First-principles data

We ran LDA on Al3 C5 Zr3 in P6_3/mmc, no. 194 and found that its density is 5.32 g cm⁻³, its decomposition energy ΔEd (compound minus competing phases) is -3 meV per atom and its DOS at the Fermi level is 0.09 per eV per atom. In the lab, it shows a density of 5.02 g/cm³ (ceramic). When double perovskite Sr2LaBiO6 is calculated with r2SCAN, the density is 6.47 g cm⁻³, the decomposition energy ΔEd (compound minus competing phases) is -16 meV per atom and the atomization energy per atom is 5.28 eV per atom. We ran r2SCAN on Ni3 Ru1 Sc4 in P4/mmm, no. 123 and found that its density is 6.01 g cm⁻³, its decomposition energy ΔEd (compound minus competing phases) is 6 meV per atom, its atomization energy per atom is 5.07 eV per atom and its DOS at the Fermi level is 0.60 per eV per atom. When Al1 Sr2 Zn1 in R3m, no. 160 is calculated with r2SCAN, the density is 3.08 g cm⁻³, the decomposition energy ΔEd (compound minus competing phases) is 13 meV per atom, the atomization energy per atom is 2.38 eV per atom and the DOS at the Fermi level is 0.98 per eV per atom.